Simulation summary

| crystal | space group | system | method | remark | result | expt. |
|---|---|---|---|---|---|---|
| Ag8Hg7MoSb8Se16 | P1 | - | r²SCAN+rVV10 | the magnetic order is undecided | net magnetization 0.05 Bohr magnetons per atom | - |
| GeSiS3 | P21/c | (100) slab | r²SCAN+rVV10 | - | ionization energy 6.07 eV | - |
| Ti2Sn3O10 | Cmm2 | neutral titanium-site vacancy (V_Ti), Ti-rich conditions | r2SCAN | - | energy of formation 14.95 eV | - |
| TlAgCdTe3 | Cm | - | the study of doping limits (r²SCAN+rVV10, against HSE06's band edges) | - | n-type Fermi-level limit below EC -0.02 eV; VBM-referenced Fermi energy at the hole-doping limit 0.18 eV; min(n-type doping limit below CBM, p-type doping limit above VBM) -0.02 eV | - |
| ilmenite-type ZnTiO3 | - | - | an optimally tuned hybrid with spin-orbit coupling | - | computed Eg 5.08 eV | band gap 3.1 eV |
| CuScS2 | P3m1 | - | r2SCAN | - | E_f -1.49 eV per atom | - |
| Ta5Rh | C2/m | nitrogen in an interstitial position (N_i) | r2SCAN | - | binding energy of an extra nitrogen atom to the host lattice 2.11 eV; relaxation volume of one N interstitial 7.3 Å3; change in total magnetic moment of the cell on adding one N atom 0.00 Bohr magnetons | - |
| Ta2GaN | P63/mmc | dilute Ge dopant | r2SCAN | - | ΔH_sol(Ge) 0.52 eV; ΔH_sol(Ge) at saturation 0.78 eV; change in crystal volume on incorporating a single germanium impurity -0.3 Å3 | - |